Calculated properties

1. a-InGaZnO (In:Ga:Zn = 1:2:1), Ga atom (bonded to 4 O; 2.95 Å from the defect) at interstitial H (charge +1; as a hydroxyl; nearest metals Ga at 2.5 Å, In at 2.7 Å, Zn at 2.7 Å, In at 2.9 Å and Ga at 2.9 Å): DFT-r2SCAN (remark: not checked against measurements; a learned potential made the glass; without the cell's charged background, about 0.2 eV higher per unit of positive charge; with the core hole its sign may differ) ΔEB(Ga 1s, initial state) with respect to the pristine-film Ga average 0.26 eV, initial-state Ga 1s core-level binding energy shift relative to the same atom in the defect-free structure -0.02 eV
2. a-InGaZnO4 cooled at a rate of 3 × 10¹² K/s, Ga atom (bonded to 4 O; 3.61 Å from the defect) at an O vacancy holding one H (charge +1; as H on metal; the missing O was bonded to 2 In, 1 Ga and 1 Zn; nearest metals In at 2.1 Å, Zn at 2.2 Å, Ga at 2.2 Å, In at 2.8 Å and Ga at 3.3 Å): DFT-r2SCAN (remark: not checked against measurements; a learned potential made the glass; includes a lasting rearrangement of the glass; without the cell's charged background, about 0.2 eV higher per unit of positive charge; with the core hole its sign may differ) ΔEB(Ga 1s, initial state) with respect to the pristine-film Ga average -0.04 eV, initial-state Ga 1s core-level binding energy shift relative to the same atom in the defect-free structure 0.05 eV
3. a-InGaZnO (In:Ga:Zn = 1:4:1), Ga atom (bonded to 5 O; 3.97 Å from the defect) at an O vacancy holding one H (charge +1; as H on metal; the missing O was bonded to 1 In and 2 Ga; nearest metals Ga at 1.9 Å, In at 2.5 Å, Ga at 2.9 Å, Ga at 2.9 Å and Ga at 3.3 Å): DFT-r2SCAN (remark: not checked against measurements; a learned potential made the glass; without the cell's charged background, about 0.2 eV higher per unit of positive charge; with the core hole its sign may differ) ΔEB(Ga 1s, initial state) with respect to the pristine-film Ga average -0.17 eV, initial-state Ga 1s core-level binding energy shift relative to the same atom in the defect-free structure -0.01 eV
4. amorphous form of Ga2O3, Ga atom (bonded to 5 O; 3.41 Å from the defect) at interstitial H (charge -1; as H on metal; nearest metals Ga at 1.5 Å, Ga at 2.9 Å, Ga at 2.9 Å, Ga at 3.0 Å and Ga at 3.3 Å): DFT-r2SCAN (remark: not checked against measurements; a learned potential made the glass; usually not the lowest form at this charge; without the cell's charged background, about 0.2 eV higher per unit of positive charge; with the core hole its sign may differ) ΔEB(Ga 1s, initial state) with respect to the pristine-film Ga average -0.21 eV, initial-state Ga 1s core-level binding energy shift relative to the same atom in the defect-free structure 0.03 eV
5. indium gallium oxide (amorphous, 1 In per 1 Ga), Ga atom (bonded to 5 O; 3.71 Å from the defect) at an O vacancy holding two H (charge 0; as two H on metals; the missing O was bonded to 1 In and 2 Ga; nearest metals Ga at 1.9 Å, Ga at 2.0 Å, In at 2.2 Å, In at 3.2 Å and Ga at 3.2 Å): DFT-r2SCAN (remark: not checked against measurements; a learned potential made the glass; with the core hole its sign may differ) ΔEB(Ga 1s, initial state) with respect to the pristine-film Ga average -0.13 eV, initial-state Ga 1s core-level binding energy shift relative to the same atom in the defect-free structure -0.03 eV
6. amorphous In-Ga-Zn oxide (In:Ga:Zn = 2:3:1), Ga atom (bonded to 4 O; 3.97 Å from the defect) at an O vacancy holding two H (charge 0; as two H on metals; the missing O was bonded to 1 In and 2 Ga; nearest metals Ga at 1.8 Å, In at 2.1 Å, Ga at 2.5 Å, Zn at 3.3 Å and Ga at 3.4 Å): DFT-r2SCAN (remark: not checked against measurements; a learned potential made the glass; with the core hole its sign may differ) ΔEB(Ga 1s, initial state) with respect to the pristine-film Ga average 0.23 eV, initial-state Ga 1s core-level binding energy shift relative to the same atom in the defect-free structure -0.02 eV
7. a-InGaZnO (In:Ga:Zn = 2:1:1), Ga atom (bonded to 4 O; 3.83 Å from the defect) at interstitial H (charge +1; as a hydroxyl; nearest metals In at 2.4 Å, In at 2.5 Å, Ga at 2.6 Å, In at 2.8 Å and In at 3.0 Å): DFT-r2SCAN (remark: not checked against measurements; a learned potential made the glass; without the cell's charged background, about 0.2 eV higher per unit of positive charge; with the core hole its sign may differ) ΔEB(Ga 1s, initial state) with respect to the pristine-film Ga average 0.30 eV, initial-state Ga 1s core-level binding energy shift relative to the same atom in the defect-free structure 0.06 eV
8. amorphous In-Ga-Zn oxide (In:Ga:Zn = 1:3:2), Ga atom (bonded to 4 O; 3.91 Å from the defect) at interstitial H (charge -1; as H on metal; nearest metals Zn at 1.7 Å, Zn at 1.7 Å, Zn at 2.4 Å, Zn at 3.1 Å and In at 3.1 Å): DFT-r2SCAN (remark: not checked against measurements; a learned potential made the glass; usually not the lowest form at this charge; without the cell's charged background, about 0.2 eV higher per unit of positive charge; with the core hole its sign may differ) ΔEB(Ga 1s, initial state) with respect to the pristine-film Ga average 0.16 eV, initial-state Ga 1s core-level binding energy shift relative to the same atom in the defect-free structure -0.03 eV
9. amorphous In-Ga-Zn oxide (In:Ga:Zn = 3:1:2), Ga atom (bonded to 4 O; 2.97 Å from the defect) at interstitial H (charge +1; as a hydroxyl; nearest metals Zn at 2.4 Å, In at 2.5 Å, In at 2.7 Å, Ga at 3.0 Å and In at 3.0 Å): DFT-r2SCAN (remark: not checked against measurements; a learned potential made the glass; without the cell's charged background, about 0.2 eV higher per unit of positive charge; with the core hole its sign may differ) ΔEB(Ga 1s, initial state) with respect to the pristine-film Ga average 0.13 eV, initial-state Ga 1s core-level binding energy shift relative to the same atom in the defect-free structure 0.05 eV
10. indium gallium oxide (amorphous, 2 In per 1 Ga), Ga atom (neighbours O at 1.77, 1.83, 1.87 and 1.91 Å; nearest metal In at 2.65 Å; 2.71 Å from the defect) at an O vacancy (charge +2; the missing O was bonded to 2 In and 2 Ga; nearest metals Ga at 2.2 Å, In at 2.6 Å, In at 2.7 Å, Ga at 2.7 Å and Ga at 3.4 Å): DFT-r2SCAN (remark: not checked against measurements; a learned potential made the glass; without the cell's charged background, about 0.2 eV higher per unit of positive charge; with the core hole its sign may differ) ΔEB(Ga 1s, initial state) with respect to the pristine-film Ga average 0.25 eV, initial-state Ga 1s core-level binding energy shift relative to the same atom in the defect-free structure 0.59 eV
11. a-InGaZnO (In:Ga:Zn = 4:1:1), Ga atom (bonded to 4 O; to 5 O without the defect; 2.87 Å from the defect) at an O vacancy holding one H (charge +1; as H on metal; the missing O was bonded to 2 In and 1 Ga; nearest metals In at 2.0 Å, In at 2.2 Å, Ga at 2.9 Å, In at 3.3 Å and In at 3.9 Å): DFT-r2SCAN (remark: not checked against measurements; a learned potential made the glass; includes a lasting rearrangement of the glass; without the cell's charged background, about 0.2 eV higher per unit of positive charge; with the core hole its sign may differ) ΔEB(Ga 1s, initial state) with respect to the pristine-film Ga average 0.30 eV, initial-state Ga 1s core-level binding energy shift relative to the same atom in the defect-free structure 0.47 eV
12. amorphous Ga-Zn oxide (Ga:Zn = 5:1), Ga atom (bonded to 4 O; 3.83 Å from the defect) at an O vacancy holding one H (charge -1; as H on metal; the missing O was bonded to 2 Ga and 1 Zn; nearest metals Ga at 1.2 Å, Ga at 1.8 Å, Zn at 2.5 Å, Ga at 3.3 Å and Ga at 3.3 Å): DFT-r2SCAN (remark: not checked against measurements; a learned potential made the glass; metals trap two of the electrons, and in HSE06 such forms are almost never as stable as charge +1; without the cell's charged background, about 0.2 eV higher per unit of positive charge; with the core hole its sign may differ) ΔEB(Ga 1s, initial state) with respect to the pristine-film Ga average 0.16 eV, initial-state Ga 1s core-level binding energy shift relative to the same atom in the defect-free structure 0.01 eV
13. a-InGaZnO (In:Ga:Zn = 4:2:3), Ga atom (bonded to 4 O; 3.95 Å from the defect) at an O vacancy holding two H (charge 0; as two H on metals; the missing O was bonded to 3 In; nearest metals In at 2.0 Å, In at 2.2 Å, In at 2.3 Å, Ga at 3.0 Å and Zn at 3.1 Å): DFT-r2SCAN (remark: not checked against measurements; a learned potential made the glass; with the core hole its sign may differ) ΔEB(Ga 1s, initial state) with respect to the pristine-film Ga average 0.21 eV, initial-state Ga 1s core-level binding energy shift relative to the same atom in the defect-free structure 0.10 eV
14. gallium zinc oxide (amorphous, 2 Ga per 1 Zn), Ga atom (bonded to 4 O; 3.33 Å from the defect) at an O vacancy holding one H (charge -1; as H on metal; the missing O was bonded to 2 Ga and 1 Zn; nearest metals Ga at 1.3 Å, Ga at 2.0 Å, Zn at 2.1 Å, Ga at 3.1 Å and Ga at 3.3 Å): DFT-r2SCAN (remark: not checked against measurements; a learned potential made the glass; metals trap two of the electrons, and in HSE06 such forms are almost never as stable as charge +1; without the cell's charged background, about 0.2 eV higher per unit of positive charge; with the core hole its sign may differ) ΔEB(Ga 1s, initial state) with respect to the pristine-film Ga average -0.20 eV, initial-state Ga 1s core-level binding energy shift relative to the same atom in the defect-free structure -0.03 eV
15. gallium zinc oxide (amorphous, 1 Ga per 2 Zn), Ga atom (bonded to 4 O; 3.02 Å from the defect) at interstitial H (charge -1; as a hydroxyl; nearest metals Zn at 2.4 Å, Ga at 2.4 Å, Zn at 2.4 Å, Zn at 2.7 Å and Zn at 2.7 Å): DFT-r2SCAN (remark: not checked against measurements; a learned potential made the glass; metals trap two of the electrons, and in HSE06 such forms are almost never as stable as charge +1; without the cell's charged background, about 0.2 eV higher per unit of positive charge; with the core hole its sign may differ) ΔEB(Ga 1s, initial state) with respect to the pristine-film Ga average 0.06 eV, initial-state Ga 1s core-level binding energy shift relative to the same atom in the defect-free structure 0.10 eV
16. a-InGaZnO (In:Ga:Zn = 1:1:2), Ga atom (neighbours O at 1.89, 1.94, 1.94, 1.95 and 2.13 Å; nearest metal Zn at 2.80 Å; 1.7 Å from the defect) at an O vacancy (charge +2; the missing O was bonded to 2 Ga and 1 Zn; nearest metals Ga at 1.7 Å, Zn at 1.9 Å, Ga at 1.9 Å, Zn at 3.3 Å and In at 3.3 Å): DFT-r2SCAN (remark: not checked against measurements; a learned potential made the glass; the structure isn't a minimum in HSE06; includes a lasting rearrangement of the glass; without the cell's charged background, about 0.2 eV higher per unit of positive charge; with the core hole its sign may differ) ΔEB(Ga 1s, initial state) with respect to the pristine-film Ga average 0.56 eV, initial-state Ga 1s core-level binding energy shift relative to the same atom in the defect-free structure 0.77 eV
17. indium gallium oxide (amorphous, 1 In per 2 Ga), Ga atom (bonded to 5 O; 3.66 Å from the defect) at an O vacancy (charge +2; the missing O was bonded to 2 In and 2 Ga; nearest metals In at 2.1 Å, Ga at 2.4 Å, Ga at 2.5 Å, In at 2.5 Å and Ga at 3.6 Å): DFT-r2SCAN (remark: not checked against measurements; a learned potential made the glass; without the cell's charged background, about 0.2 eV higher per unit of positive charge; with the core hole its sign may differ) ΔEB(Ga 1s, initial state) with respect to the pristine-film Ga average -0.22 eV, initial-state Ga 1s core-level binding energy shift relative to the same atom in the defect-free structure 0.17 eV
18. amorphous In-Ga oxide (In:Ga = 1:5), Ga atom (bonded to 4 O; 2.76 Å from the defect) at an O vacancy holding one H (charge +1; as H on metal; the missing O was bonded to 3 Ga; nearest metals Ga at 1.8 Å, Ga at 2.2 Å, Ga at 2.3 Å, Ga at 2.8 Å and Ga at 3.4 Å): DFT-r2SCAN (remark: not checked against measurements; a learned potential made the glass; without the cell's charged background, about 0.2 eV higher per unit of positive charge; with the core hole its sign may differ) ΔEB(Ga 1s, initial state) with respect to the pristine-film Ga average -0.13 eV, initial-state Ga 1s core-level binding energy shift relative to the same atom in the defect-free structure 0.12 eV
19. amorphous In-Ga-Zn oxide (In:Ga:Zn = 5:1:3), Ga atom (bonded to 4 O; 2.53 Å from the defect) at interstitial H (charge -1; as H on metal; nearest metals In at 1.8 Å, Zn at 1.9 Å, In at 2.3 Å, Ga at 2.5 Å and Zn at 3.4 Å): DFT-r2SCAN (remark: not checked against measurements; a learned potential made the glass; usually not the lowest form at this charge; without the cell's charged background, about 0.2 eV higher per unit of positive charge; with the core hole its sign may differ) ΔEB(Ga 1s, initial state) with respect to the pristine-film Ga average -0.19 eV, initial-state Ga 1s core-level binding energy shift relative to the same atom in the defect-free structure -0.28 eV